PBEsol predicts that S diffusion along the Σ19 (331)[1-10] symmetric tilt grain boundary in fcc Cu (remark: the same calculation in r2SCAN missed its lab check) has an energy of the substitutional S above the most stable state of S there of 0.02 eV, an energy of the pair of substitutional S and a vacancy on Cu sites above the most stable state of S there of 0.54 eV and an energy of the S interstitial or interstitialcy above the most stable state of S there of 0.00 eV.